Simulation summary

Crystal & Space group & Case & Functional & Result \\
\hline
WMn$_2$Be & #225 & - & GGA-PBEsol & bulk modulus 251 GPa \\
CuGaHfS$_4$ & #91 & copper-site zinc & the study of a defect (r2SCAN, against HSE06's band edges) & defect's formation energy in mid-gap, under the growth that favours it -0.31 eV \\
GaAl$_4$Se$_8$ & #216 & - & r2SCAN+rVV10 & formation energy -0.83 eV/atom \\
ErScBi$_2$ & #164 & - & r2SCAN+rVV10 & volume 29.1 Å³/atom \\
RbAsSe2 & P21/c & - & r²SCAN & net magnetic moment 0.00 μB/atom \\
Al$_3$Si$_{33}$BC$_{36}$ & #8 & - & r²SCAN & electronic permittivity by r2SCAN 6.73 \\
ZnAlBO$_4$ & #62 & - & r²SCAN & density 4.52 g/cm³; energy above competing phases 42 meV/atom; cohesive energy 5.82 eV/atom \\
NaNbN$_2$ & #122 & - & r²SCAN & density 3.83 g/cm³; energy above competing phases 27 meV/atom; cohesive energy 5.24 eV/atom \\